Calculated properties

SiO2 (amorphous, OH coverage 4.1 nm⁻²), reaction O-H* + SiH3Cl → O-SiH3* + HCl (first ligand exchange), simulation cell of area 1.45 nm² | r2SCAN+rVV10 (remark: one patch of a glass that a learned potential made) | E_HOMO − E_vac of the slab after the reaction step with any gaseous product removed: -7.80 eV | E_LUMO − E_vac of the slab after reaction, with any gaseous byproduct removed: -1.62 eV | change in outward dipole moment per cell from the pre-reaction to the post-reaction surface (any gaseous product removed): 0.22 e Å
F/Si(100)-(2×1) with F-Si-Si-F dimers, etch step F2(g) → F (on a further Si) + F (on the site's neighbour Ge and the site's own Si), with the surface's Ge-Si (the named bond) parted (the first reaction of F2 near the Si-Ge back bond of (*Ge)2(*GeF)SiF; Ge in place of three of the site's Si neighbours), in-plane cell area of 1.18 nm² | r2SCAN+rVV10 (remark: its k-points omit Γ, so the gap may be too wide) | E_HOMO (slab, before reaction, vs. vacuum): -6.84 eV | lowest unoccupied orbital energy of the initial slab on the absolute vacuum scale: -5.39 eV